Calculated properties

We ran DFT (r2SCAN) on Sc incorporated on the C sublattice in 4H-carborundum [P6$_3$mc] (at the 2b Wyckoff position with 4 Si nearest neighbours, average distance 1.88 Å) (remark: the spin is unsure) and found that its unpaired electrons (charge +3) is 2, its unpaired electrons (charge +2) is 1, its unpaired electrons (charge +1) is 0.0, its unpaired electrons (charge 0) is 1, its local moment on the Sc atom (charge +3, in its PAW sphere) is 0.65 μB and its local moment on the Sc atom (charge +2, in its PAW sphere) is 0.30 μB.
We ran PBE0-D3(BJ)//ωB97X-D3(BJ) on dissociative electron attachment to gas-phase Mo(CO)3(NH3) producing Mo(CO)2(NH3)⁻ and CO (remark: not checked against measurements) and found that its thermochemical threshold energy at 0 K is 2.00 eV.
When dissociative ionization of gaseous InOI into InO + I⁺ + 2 e⁻ by electron impact is calculated with r2SCAN-D4//ωB97X-D3(BJ) (remark: not checked against measurements), the thermochemical threshold energy at 0 K is 12.70 eV.
When ZnCl on the (0001) surface of cobalt is calculated with RPBE//rev-vdW-DF2 (remark: the same calculation in rev-vdW-DF2 missed its lab check), the formation energy (against Zn(s), HCl(g) and H2(g)) is -1.38 eV.
When the gas-phase dissociation AlMe(OH) → Al(OH) + CH3 is calculated with B2GP-PLYP-D3(BJ)//ωB97X-D3(BJ) (remark: not checked against measurements), the bond dissociation energy at 0 K is 1.39 eV.
We ran r2SCAN + harmonic transition-state theory on H hopping between interstitial positions in molybdenum hemicarbide (Mo$_2$C) [Pbcn] (direction of most rapid transport [001], excluding tunnelling effects) (remark: not checked against measurements) and found that its log10 of the diffusivity in m²/s (100 °C) is -14.5, its log10 of the diffusivity in m²/s (400 °C) is -10.8, its log10 of the diffusivity in m²/s (800 °C) is -9.1, its activation energy of diffusion (Arrhenius slope at 400 °C) is 0.60 eV and its log10 of the diffusion prefactor D0 in m²/s (400 °C) is -6.3.
We ran HSE06 on r2SCAN geometries on an O atom (neighbours Zn at 2.05 Å (which has 4 O), Zn at 2.08 Å (4 O), In at 2.17 Å (3 O), In at 2.22 Å (6 O); 3.12 Å from the defect) at an O vacancy (charge +1; the missing O was bonded to 2 In and 1 Ga; nearest metals In at 1.5 Å, Ga at 2.6 Å, In at 2.7 Å, Zn at 3.2 Å and In at 4.7 Å) in non-crystalline In–Ga–Zn oxide with [In]:[Ga]:[Zn] = 4:1:1 (remark: a learned potential made the glass; this form is never the stable one in HSE06) and found that its net s spin on the atom (in its PAW sphere) is 0.006 electrons and its net p spin on the atom (in its PAW sphere) is 0.058 electrons.
We ran optB86b-vdW on r2SCAN geometries on Ru incorporated on the Ta sublattice in ditantalum carbide (Ta$_2$C) [P$\bar{3}$m1] (remark: not checked against measurements) and found that its solution energy (against bulk Ru and bulk Ta) is 1.63 eV.
When the reaction CO2* → CO* + O* on Mo(110) precovered with 10.7 CO per nm² (1.12 nm² cell) is calculated with rev-vdW-DF2 (remark: this method missed its lab check on clean surfaces' barriers; the saddle is mainly another motion than the bond's breaking), the activation barrier from the adsorbed reactant is 0.33 eV and the reverse activation barrier from the separately adsorbed products is 1.40 eV.
When the gas-phase dissociative electron attachment e⁻ + YMeCl2 → YMeCl⁻ + Cl is calculated with CCSD(T)//ωB97X-D3(BJ) (remark: not checked against measurements), the thermochemical threshold energy at 0 K is 3.98 eV.
We ran ωB97M-V/SMD//B3LYP-D4 on the F⁻-assisted Si–O hydrolysis step in the aqueous etching of SiO$_2$ (modeled by the SiF$_3$-OSi(OH)$_3$ cluster) (3 additional explicit water molecules, 1 M etchant, associative mechanism) (remark: this method missed its lab check) and found that its electronic energy of the reactant complex relative to the separated reactants is -72.1 kJ/mol, its electronic energy of the first transition state relative to the separated reactants (Si-O forms and 2 H transfers) is -47.4 kJ/mol, its electronic energy of the intermediate relative to the separated reactants (adduct) is -101.8 kJ/mol and its electronic energy of the product complex relative to the separated reactants is -95.6 kJ/mol.
We ran DFT (r2SCAN) on wurtzite GaN doped with 25% In on the cation sites (stress-free, Ga$_{36}$In$_{12}$N$_{48}$ SQS supercell, one configuration, monodomain) (remark: the same calculation in r2SCAN+rVV10 missed its lab check) and found that its piezoelectric constant d33 is 3.7 pm/V, its piezoelectric constant d31 is -1.9 pm/V, its piezoelectric constant d15 is -3.9 pm/V and its piezoelectric constant d33,f of a clamped film (along c) is 2.60 pm/V.
We ran r2SCAN+rVV10 on the ligand transfer O* + COF2 → O-COF* + F*, which hands F to a top Hf atom (originally bonded to 6 O) on bare ($\bar{1}$11) surface of monoclinic HfO$_2$ (simulation cell with a 1.31 nm² cross-section parallel to the surface) (remark: not checked against measurements) and found that its adsorption energy before reaction (negative if bound) is -0.85 eV and its reaction energy (from the separated reactants to the product) is -3.14 eV.
When a single Rh adatom at an A-type step on Rh(111) with 50% Zn in the edge row, at every other site is calculated with transition-state theory on PBEsol (remark: the same calculation in r2SCAN+rVV10 missed its lab check on barriers; the added element's arrangement is assumed; only a scale, as the barrier is under 3 kT), the rate per path of hopping on the terrace (400 °C) is 1.5e+11 s⁻¹.
When gaseous CF2=C=CF2⁺ (doublet, cation of: tetrafluoroallene) is calculated with ωB97X-D3(BJ), the shortest C-F bond length is 1.263 Å, the longest C-F bond length is 1.273 Å and the C-C bond length is 1.362 Å.
We ran HSE06 on r2SCAN+rVV10 geometries on orthorhombic antipolar ZrO$_2$ (space group No. 61, Pbca) containing yttrium on 6.25% of its cation sites and charge-balancing oxygen vacancies on 1.56% of its O sites (in-plane lattice fixed to the polar phase's (111) plane at +2% biaxial strain, most stable orientation of this phase, one Zr$_{30}$Y$_2$O$_{63}$ special quasirandom structure) (remark: not checked against measurements) and found that its energy relative to the polar Pca21 film is 3.8 meV per formula unit.